a-InGaZnO<sub>4</sub>, O atom (bonded to 1 In, 1 Ga and 1 Zn; to 1 In, 1 Ga and 2 Zn without the defect; 3.67 Å from the defect) at an O vacancy (charge +2; the missing O was bonded to 1 In, 1 Ga and 1 Zn; nearest metals In at 2.2 Å, Ga at 2.4 Å, Zn at 2.7 Å, Zn at 2.8 Å and In at 3.2 Å) by r2SCAN (remark: such values missed their lab check; a learned potential made the glass) → quadrupole coupling C_Q of ¹⁷O 5.13 MHz, field-gradient asymmetry η 0.37